First-principles data

- AlH(CH3)2Cl* dissociating to AlH(CH3)2* + Cl* on Al/Cu-terminated η2-CuAl(001) (b < c < a): r²SCAN+rVV10//rev-vdW-DF2 (remark: this method puts whole depositions too far uphill) surface reaction energy ΔE, each adsorbate in its own cell -0.15 eV
- Ge(111), with one F on each top Ge atom, etch step (*Ge)3GeF + H(g) → (*Ge)2GeHF + *Ge• (H• breaking the Ge-Ge back bond), 1.25 nm² cell: HSE06-D3(BJ)//r²SCAN+rVV10 with a ωB97M-V cluster correction (remark: not checked against measurements; a structure isn't fully relaxed; its electronic state is in doubt) energy of the product state with respect to the non-interacting reactants -1.03 eV
- amorphous SiO2 with 4.1×10¹⁴ OH/cm², reaction O-H* + O-SnBr3* → (O)2SnBr2* + HBr (later ligand exchange; following O-H* + SnBr4 → O-SnBr3* + HBr; the grafted Sn is bonded to one O of the surface), surface cell area 1.45 nm²: rev-vdW-DF2//r²SCAN+rVV10 (remark: not checked against measurements; one patch of a glass that a learned potential made) energy of reaction to the separated products 1.23 eV, reaction energy to the adsorbed products, before desorption 0.91 eV, energy needed to release the adsorbed product into the gas phase 0.33 eV
- InF3(01-12), ligand transfer F* + AlCl2(CH3) → Cl* + AlFCl(CH3), which hands Cl to a top In atom (originally bonded to 6 F), 1.17 nm² cell: ωB97M-V//r²SCAN+rVV10 (remark: not checked against measurements; the path is probably at a poor site) E_rxn, isolated reactants to isolated products -0.57 eV, ΔE_rxn (separated reactants → adsorbed products, before desorption) -2.00 eV, energy of the desorbed gaseous product relative to its adsorbed state 1.43 eV
- surface step Mo(PF3)3* → Mo(PF3)2* + PF3* on molybdenum/silicon-terminated tetragonal MoSi2(110): RPBE//rev-vdW-DF2 (remark: this method puts whole depositions too far uphill; a ligand is bound by another atom than usual) surface reaction energy ΔE, each adsorbate in its own cell -0.04 eV
- the reaction Si3H8* → SiH3SiH2* + SiH3* on Ni-terminated δ-Ni2Si(100) (axes b < a < c) precovered with 2.9 CH2CHCH2 per nm², 1.05 nm² cell: r²SCAN+rVV10//rev-vdW-DF2 (remark: not checked against measurements; the layer rearranges into a higher form than its reference, and a lower one may exist; an adsorbate has partly split; it may split as it lands) surface reaction energy ΔE, each adsorbate in its own cell -0.89 eV
- reaction tmm* → CH2CCH2* + CH2* on Hf/N-terminated HfN(100), tmm: trimethylenemethane: r²SCAN+rVV10//rev-vdW-DF2 (remark: not checked against measurements) surface reaction energy ΔE, each adsorbate in its own cell 1.23 eV
- CCCHCCF* dissociating to CCCHCC* + F* on Al/Cu-terminated θ-CuAl2(101): r²SCAN+rVV10//rev-vdW-DF2 (remark: not checked against measurements) surface reaction energy ΔE, each adsorbate in its own cell -1.88 eV
- dissociation of adsorbed CpH into adsorbed Cp and H on the Al-terminated NiAl(100) surface: rev-vdW-DF2 (remark: not checked against measurements) surface reaction energy ΔE, each adsorbate in its own cell -0.10 eV
- CHCHCCH(O)CH2CH2CC(ads) → CHCHCCH(O)CH2CHCC(ads) + H(ads) on the Rh(100) surface: rev-vdW-DF2 (remark: not checked against measurements) surface reaction energy ΔE, each adsorbate in its own cell 0.58 eV
- non-crystalline La2O3, reaction La-O + HCl → La-Cl + H-O of one molecule with one La-O bond, mean from a sample of 3 typical bonds: rev-vdW-DF2 on r²SCAN+rVV10 geometries (remark: the same calculation in r2SCAN+rVV10 missed its lab check on reaction energies; a learned potential made the glass; the search is unsure in glasses with a metal; at some sites the attacked bond doesn't fully break; at some sites it includes a lasting rearrangement of the glass) energy change on reaction, starting from the free gas and the gas-free glass (negative when favoured) -1.39 eV
- the reaction Al(CH3CH(CH2)CH3)(acac)* → Al(acac)* + CH3CH(CH2)CH3* on Al-terminated Ni2Al3(10-11), acac: acetylacetonate: optB88-vdW//rev-vdW-DF2 (remark: this method puts whole depositions too far uphill) surface reaction energy ΔE, each adsorbate in its own cell 0.36 eV
- fluorinated bixbyite In2O3(111), with 10.1 F per nm², etch step *InF3 + *O + HF(g) + HF(g) → *InF3-F + *O-H + HF(g) (HF splitting its H-F bond over InF3 and O, with a second HF as the proton's relay), at a site with one In that starts bonded to O at 2.09, O at 2.17, O at 2.29, F at 2.11, F at 2.16 and F at 2.24 Å, 1.78 nm² cell: r²SCAN+rVV10 (remark: not checked against measurements; a surface atom is also pulled from its site; the surface has many forms, and lower ones may exist) E(separated products) − E(separated reactants) -0.32 eV, ΔE (separated reactants → adsorbed products) -0.80 eV, energy required to desorb the volatile reaction product 0.48 eV
- non-crystalline SrTiO3, reaction Sr-O + NH3 → Sr-NH2 + H-O of one molecule with one Sr-O bond, at one 2.79 Å bond picked as typical, with the attacked Sr bonded to 8 O, and the leaving O to 3 Ti and 2 Sr at angles of 75°, 83°, 88° and 161° to the bond: r²SCAN+rVV10 (remark: this method missed its lab check on reaction energies; a learned potential made the glass; other bonds change too; the search is unsure in glasses with a metal; the attacked bond doesn't fully break) energy change on reaction, starting from the free gas and the gas-free glass (negative when favoured) 1.22 eV
- the reaction HCl* → Cl* + H* on Si-terminated NiSi2(111) precovered with 9.5 Cl per nm², 1.15 nm² cell: optB88-vdW//rev-vdW-DF2 (remark: not checked against measurements; the surface itself rearranges) surface reaction energy ΔE, each adsorbate in its own cell -0.18 eV
- F/NH-terminated a-Si3N4 (4.3 F/nm², 4.3 NH/nm²), etch step (*N)SiF3 + CH3F(g) → *N(CH3) + SiF4(g) (CH3F breaking the last Si-N back bond; once the site has reacted with 2 HF), Si site with initial Si-F bond lengths of 1.57, 1.58 and 1.58 Å and Si-N of 1.67 Å, cleavage of the 1.67 Å bond, 1.16 nm² surface cell: HSE06-D3(BJ)//r²SCAN+rVV10 (remark: not checked against measurements; its edge-sharing tetrahedra may be unusually reactive; one patch of a glass that a learned potential made; one site of one small amorphous model; the surface is metastable, as it has a lower form) E(separated products) − E(separated reactants) -0.56 eV, ΔE (separated reactants → adsorbed products) -0.90 eV, energy required to desorb the volatile reaction product 0.34 eV